DFT results

NiAsS [P213], (210) surface, ending in 2 As over 2 Ni by DFT-r2SCAN -> surface energy 0.86 J/m2
orthorhombic Ag3NbSe2S2 [Cmm2], Ag vacancy, Wyckoff 4c, x = 0.25, y = 0.25, z = 0.5, in the chemical potential limit that most favors the defect by r²SCAN+rVV10 with HSE06 band edges (remark: further charges may be stable) -> formation energy with Fermi level in mid gap 0.21 eV
FeO [C2/c] by r²SCAN+U -> energy above hull 10 meV/atom, density 5.79 g/cm³; vs experiment: FeO (wüstite, NaCl type, Fm-3m): density = 5.7 g/cm³ (iron-deficient Fe1-xO)
monteponite (CdO), Ag-on-Cd substitution, in the growth environment that most promotes this defect by r²SCAN with HSE06 band edges (remark: further charges may be stable) -> formation energy with Fermi level in mid gap 0.72 eV